Simulation summary

Within PBEsol on HSE06 geometries, a defect pair of a Cu interstitial defect and an Al-for-Hf substitution in m-hafnium oxide (charge +3, spin 1/2, about C1 symmetry, nucleus: Cu with 5 O at 1.80 to 2.36 Å, 1 Al at 2.53 Å and 1 Hf at 2.68 Å, part of the defect, 3.24 Å from the atom with the most spin) (remark: transition-metal guests' couplings missed their lab check) is found to have an isotropic ⁶³Cu hyperfine coupling a of -3.09 MHz and an axial ⁶³Cu hyperfine coupling b (A∥ = a + 2b) of -3.13 MHz.